DFT results

Formula; Symmetry; System; Functional; Remark; Result
low-density non-crystalline InGaZnO4 (mass density 5.53 g/cm³); -; "O atom (neighbours Ga at 1.81 Å (which has 4 O), In at 2.11 Å (6 O), In at 2.34 Å (5 O); 3.36 Å from the defect) at an O vacancy (charge +2; the missing O was bonded to 1 Ga and 2 Zn; nearest metals Zn at 2.3 Å, Ga at 2.3 Å, Ga at 3.0 Å, Zn at 3.2 Å and Ga at 3.8 Å)"; r2SCAN meta-GGA; "not checked against measurements; a learned potential made the glass; includes a lasting rearrangement of the glass; without the cell's charged background, about 0.2 eV higher per unit of positive charge; with the core hole its sign may differ"; "ΔEB(O 1s, initial state) with respect to the pristine-film O average -0.11 eV; initial-state contribution to the O 1s binding energy shift, referenced to the same atom with no defect present -0.33 eV"
the reaction NBN* → BN* + N* on Ir(211); -; -; optB88-vdW//rev-vdW-DF2; not checked against measurements; reaction energy relative to isolated adsorbed species, without coadsorbate interactions -1.03 eV
freestanding (110)-oriented tetragonal Hf0.5Zr0.5O2 (P42/nmc) thin film with a thickness of 7 cation layers; -; indices defined for lattice constants 3.6, 3.6, 5.2 Å, hafnium and zirconium occupying alternate planes, nothing adsorbed; r2SCAN+rVV10; "not checked against measurements; the film left that phase as it relaxed, and what it became depends on the search"; "average nearest-neighbour bond length in cation plane 1 starting from the higher-vacuum-level face 2.045 Å; average nearest-neighbour bond length in cation plane 2 starting from the higher-vacuum-level face 2.097 Å; average nearest-neighbour bond length in cation plane 3 starting from the higher-vacuum-level face 2.123 Å; average nearest-neighbour bond length in cation plane 4 starting from the higher-vacuum-level face 2.124 Å; average nearest-neighbour bond length in cation plane 5 starting from the higher-vacuum-level face 2.123 Å; average nearest-neighbour bond length in cation plane 6 starting from the higher-vacuum-level face 2.116 Å"
N2H4* → NH2NH* + H* on the N-terminated ε-TaN(10-11) surface; -; -; r2SCAN+rVV10//rev-vdW-DF2; the same calculation in rev-vdW-DF2 missed its lab check; "reaction barrier measured from the adsorbed reactant 0.54 eV; transition-state energy referenced to the vapour-phase reactant -1.70 eV"
amorphous oxide with a metal composition of In:Ga:Zn = 1:3:6; -; "O vacancy holding one H (charge 0; as H on metal; the missing O was bonded to 1 In, 2 Ga and 1 Zn; nearest metals Ga at 1.7 Å, Ga at 1.9 Å, Zn at 1.9 Å, In at 2.6 Å and Ga at 3.2 Å)"; LAK on r2SCAN geometries; "not checked against measurements; a learned potential made the glass; this form is never the stable one in HSE06"; "rms width of the whole ESR spectrum from In, Ga and H hyperfine coupling 68.7 mT; standard deviation of the full EPR spectrum due to In, Ga and H hyperfine splittings excluding the largest-contributing nucleus 43.6 mT; fractional spin participation ratio in a supercell of approximately 150 atoms 0.055"
Cu; Fm-3m, No. 225; Ga_Cu at the (111) CTB; r2SCAN meta-GGA; not checked against measurements; segregation energy at the site closest to the fault plane (negative = bound) -0.044 eV
magnesium and titanium co-doped AlN, rocksalt phase, at 16.7% and 16.7% of the cation sites, respectively; -; zero stress, one Al32Mg8Ti8N48 special quasirandom structure (SQS); HSE06 on r2SCAN+rVV10 geometries; not checked against measurements; "valence-band-edge shift from the wurtzite phase, referenced to the anions 0.23 eV; conduction-band offset relative to the wurtzite phase, aligned at the anions -0.41 eV"
WSi2; I4/mmm, No. 139; substrate-free layer, 0.23 nm thick, parallel to the (110) plane, number of atomic layers N = 1; r2SCAN meta-GGA; "this method missed its lab check on elements' work functions; magnetic here, unlike the bulk, perhaps spuriously"; workfunction ϕ 4.75 eV
gas-phase DEA reaction GeBrI2 + e⁻ → GeI2 + Br⁻; -; -; CCSD(T)//ωB97X-D3(BJ); not checked against measurements; 0 K thermochemical limit for the reaction -1.66 eV
Na3Pt4Ge4; I-43m; r2SCAN structure; LAK; -; average carrier speed at the Fermi level 6.79 ×10⁵ m/s
wurtzite AlN; P63mc; Si migration by the interstitial mechanism, path: the lowest for long-range travel within one plane, charge 0; DFT (PBEsol); not checked against measurements; migration barrier Em 0.53 eV
β-Si3N4(0001) with 6.0 OH/nm² and 6.0 NH/nm²; -; inhibitor layer of butanal (bound by butanal + H* → C4H9O*), lateral cell area 1.50 nm², 0.7 molecules per square nanometre; r2SCAN+rVV10; "the slab has a lower form; this layer may not form"; "mean C-O bond length to the surface 1.43 Å; mean Q_Bader of a molecule's largest adsorbed fragment 0.61 e; difference in cell dipole moment, inhibited minus uninhibited surface (positive if its positive end points outward) 0.35 e Å"